Computed values

Calculations on the (001) surface of Sn2GeSi in P21/m (7.0 Å film, hydrogen-capped) with r2SCAN yield an IP of 4.78 eV.
With r2SCAN, we obtain for Ca substituting for Na in NaLa2RuO6 in P21/c (1 in 4) (remark: not the ground state) a substitutional energy of -2.51 eV.
Calculations on substitutional Pb on the Hf site in monoclinic GeHfO4 in C2/c (1 in 4) with r2SCAN (remark: doubtful) yield a substitutional energy of 9.31 eV.
Calculations on Cs2Rh2NiS4 in Fmmm with r2SCAN (remark: doubtful) yield a lowest optical-branch frequency at the BZ center (negative for an imaginary mode) of 54.60 cm⁻¹.
Calculations on substitutional Ge on the Cu site in cubic Cu2OTi4 in Fd-3m (1 in 8) with r2SCAN+D3(BJ) yield a substitutional energy of -0.94 eV.
With HISS, we obtain for a (11-20) slab of rhombohedral Al5As2Sb3 in R3m (4.2 Å film) an EA of 3.55 eV.
With SevenNet-0 (machine-learned potential), we obtain for substitutional Pb on the Ag site in rhombohedral Ag3S3SeV in R3m (1 in 12) a substitutional energy of -0.42 eV.
Calculations on a (100) slab of layered perovskite LaNaO4Ti (9.4 Å film) with HSE06 yield an E_surf of 0.90 J/m^2.
With LDA, we obtain for a (110) slab of monoclinic TiV5 in C2/m (14.5 Å film) a calculated bandgap energy of 0.00 eV.
Calculations on substitutional N on the O site (6-fold site) in tetragonal Na6O9S2 in I4/mmm (1 in 18) with mTASK (remark: doubtful) yield a calculated maximum gap around the Fermi energy of 2.694 eV.
With r2SCANh, we obtain for monoclinic AlAsGaInP2 in C2 a calculated bandgap energy of 2.15 eV.
Calculations on substitutional Ni on the Cu site (site 1 of 2) in monoclinic Cu6In6La in C2/m (1 in 12) with PBEsol yield a D(E) averaged from about 0.4 eV below to about 0.4 eV above E_F of 0.299 states/eV per atom.
Calculations on substitutional Au on the Pd site in tetragonal Al4Ga2LaPd in P4/mmm (1 in 4) with OFR2 yield a D(E) averaged from about 0.4 eV below to about 0.4 eV above E_F of 0.226 states/eV per atom.
With MACE-MPA-0 (machine-learned potential), we obtain for trigonal LaP2Pt2Sr in P-3m1 a volume of 21.7 Å³ per atom.
With r2SCAN+SOC, we obtain for BaGa3Al in I4mm an enthalpy of formation of -0.46 eV/atom.
Calculations on monoclinic AgAl3Cu12 in C2/m with PBEsol (remark: doubtful: it relaxed to a cell whose proportions differ from the given one's by over 8%) yield a D(E) averaged from about 0.4 eV below to about 0.4 eV above E_F of 0.306 states/eV per atom and an E_mix (ref. Cu3Al and Cu3Ag, both Immm) of 4.359 meV/atom.
With PET-OMat-S (machine-learned potential), we obtain for substitutional Lu on the La site in perovskite InLaO3 (1 in 8) a substitutional energy of 0.10 eV.
With r2SCAN, we obtain for a (001) slab of orthorhombic FeP4 in C2221 (10.9 Å film) an average nearest-neighbor distance of 2.168 Å, a distance between the top and bottom atomic planes of the slab of 9.396 Å and a separation of the closest pair of atoms of 2.133 Å.
Calculations on rhombohedral Al3As2InSb2 in R3m with LDA yield a calculated bandgap energy of 0.33 eV.
Calculations on substitutional Ga on the Sn site (4-fold site) in orthorhombic Ca2Rh4SbSn3 in C222 (1 in 9) with BEEF-vdW yield a D(E) averaged from about 0.4 eV below to about 0.4 eV above E_F of 0.515 states/eV per atom.
Calculations on tetragonal Ba2Ga4In3Zn in P-4m2 with HSE06 yield a D(E) averaged from about 0.4 eV below to about 0.4 eV above E_F of 0.278 states/eV per atom.
With PBEsol, we obtain for the (11-20) surface of CoPtNiAl in R3m (8.1 Å film) a calculated bandgap energy of 0.00 eV.
Calculations on tetragonal As4BeGe2Zn in I-4 with PBEsol yield a volume of 20.9 Å³ per atom.
With r2SCAN+rVV10, we obtain for a (010) slab of monoclinic Ca2CoO6Te in P21/c (8.4 Å film) a maximum local spin moment of 2.748 Bohr magnetons.